amorphous InGaZnO4, In atom (neighbours O at 2.09, 2.09, 2.14 and 2.30 Å; H at 1.84 Å; nearest metal Ga at 3.14 Å; 1.84 Å from the defect) at an O vacancy holding one H (charge -1; as H on metal; the missing O was bonded to 1 In, 2 Ga and 1 Zn; nearest metals Ga at 2.0 Å, Zn at 2.0 Å, Ga at 2.2 Å, In at 2.4 Å and Zn at 3.3 Å) by HSE06 ΔSCF on r²SCAN geometries (remark: not checked against measurements; a learned potential made the glass; it may ionize in a larger cell; metals trap two of the electrons, and in HSE06 such forms are almost never as stable as charge +1; without the cell's charged background, about 0.2 eV higher per unit of positive charge) → core-level In 3d binding-energy shift (relative to its element's mean in the defect-free film) -0.51 eV
gas-phase dissociative electron attachment e⁻ + AlCl2(SMe) → AlCl(SMe)⁻ + Cl by r²SCAN-D4//ωB97X-D3(BJ) (remark: not checked against measurements) → thermochemical threshold energy at 0 K 3.05 eV
CH₂C(O)CHC(CH₂)O/Ni(111) adsorption system by rev-vdW-DF2 → net Bader charge on the adsorbate -1.15 e, work function change on adsorption (one adsorbate per 0.85 nm²) -0.53 eV, highest harmonic wavenumber of the adsorbate 3086 cm-1
rutile cell of 8 TiO₂ formula units with 2 Ti replaced with La and 1 O atom removed, minimum-energy arrangement among those tried, (001) film, biaxial in-plane strain = +2%, P1, ideal rutile coordinate system with a ≤ b, monodomain, strain clamped, T = 0 K by r²SCAN+rVV10 with PBEsol's Born charges and ε∞ (remark: this method missed its lab check; the rutile cell is partly reconstructed; undoped rutile TiO2 comes out much too soft) → mean static permittivity 29.5, static permittivity normal to the film 29.3, static permittivity along a 28.9, static permittivity along b 30.1, static permittivity along c 29.5